DFT results

- Sr3NiC4 (space group C2/m): r2SCAN shortest C–C bond length 1.30 Å, nearest-neighbour bond length d(Ni–C) 1.79 Å, nearest-neighbour bond length d(Sr–C) 2.73 Å
- Y2Co2B2C (space group C2/m): r2SCAN C<sub>abs</sub>/V of a small sphere in water (400–700 nm) 15 μm²/μm³, C<sub>abs</sub>/V of a small sphere in water (700–1350 nm) 5.9 μm²/μm³
- Sc<sub>4</sub>GeCl<sub>6</sub> (space group Pbam): r2SCAN+rVV10 Sc 3d contribution to N(E<sub>F</sub>) in states per eV per Sc atom 0.91, Ge 4s contribution to N(E<sub>F</sub>) in states per eV per Ge atom 0.001, Ge 4p contribution to N(E<sub>F</sub>) in states per eV per Ge atom 0.038, Cl 3p contribution to N(E<sub>F</sub>) in states per eV per Cl atom 0.038
- Nb<sub>4</sub>Mo<sub>2</sub>Ga<sub>3</sub>C<sub>3</sub> (space group C2/c): r2SCAN DOS at the Fermi level 0.45 per eV per atom
- Tl<sub>3</sub>BrCl<sub>2</sub> (space group Immm): r2SCAN+rVV10 average Bader volume per Tl atom 32.4 Å³, average Bader volume per Br atom 38.2 Å³, average Bader volume per Cl atom 32.7 Å³
- CaLa<sub>14</sub>Y (space group P4/mmm): r2SCAN shortest La–La bond length 3.68 Å, nearest-neighbour bond length d(La–Y) 3.70 Å, nearest-neighbour bond length d(Ca–La) 3.80 Å
- PbTa<sub>3</sub>(PO<sub>4</sub>)<sub>6</sub> (space group R3): r2SCAN m<sub>h</sub> (∥ ab) 13 m_0, hole effective mass along the c axis 9.8 m_0
- Sc<sub>2</sub>RhGe<sub>3</sub> (space group Cm): r2SCAN nearest-neighbour bond length d(Rh–Ge) 2.39 Å, nearest-neighbour bond length d(Sc–Rh) 2.81 Å, nearest-neighbour bond length d(Sc–Ge) 2.83 Å
- Ag2Mn3O8 (space group C2/m): r2SCAN+U net magnetization 0.5 μB per atom
- Sc<sub>5</sub>Ni<sub>4</sub>Ru (space group P4/mmm): r2SCAN product of resistivity and electron mean free path along the least favourable axis 10.8 ×10⁻¹⁶ Ω m²
- W<sub>2</sub>MoTe<sub>2</sub>Se<sub>4</sub> (space group P-6m2): r2SCAN+rVV10 effective mass of electrons 0.50 m_0
- Ba<sub>2</sub>SmUO<sub>6</sub> (space group I4/m): r2SCAN+U effective mass of electrons 2.60 m_0
- LaMn<sub>4</sub>Se<sub>8</sub> (space group R-3m): r2SCAN+rVV10 product of resistivity and electron mean free path along the least favourable axis 53.5 ×10⁻¹⁶ Ω m², degree of spin polarization of the current 100 %
- Ce4B2N5 (space group C2/m): r2SCAN (remark: metallic, and in good metals electrons carry most of the heat) bulk/shear modulus ratio 1.53, longitudinal wave velocity 6.02 km/s, shear-wave speed c<sub>s</sub> 3.56 km/s, Debye-averaged speed of sound 3.94 km/s, Debye temperature (Θ<sub>D</sub>) 490 K, lower limit of lattice thermal conductivity 1.3 W/m-K
- CdZrBr<sub>6</sub> (space group P-31c): r2SCAN+rVV10 volume per atom 31 Å^3/atom
- IrO2H5Cl6 (space group C2/c): r2SCAN+rVV10 theoretical VBM–CBM gap 0.2 eV